PbZrO3 (space group Amm2), -1.5% uniaxial strain along [010]
functional: PBEsol
calculated band-gap energy: 2.61 eV

Ag3Co3CrO8 (space group R-3m)
functional: PBE+U
magnetic moment: 0.13 Bohr magnetons per atom

Al2 C4 Mo3 Ti3 (space group P3m1), under biaxial strain of +2% in the (10-10) plane, other dimensions fixed
functional: PET-OMat-S (machine-learned potential)
E_strain: 13.41 meV/atom
average in-plane stress (σ_xx + σ_yy)/2 (tensile > 0): 8.056 GPa

Al1 B3 Cr1 (space group Cm)
functional: PBEsol
minimum distance from Al to its nearest neighbors: 2.225 Å
longest Al–neighbour distance in the first coordination sphere: 2.557 Å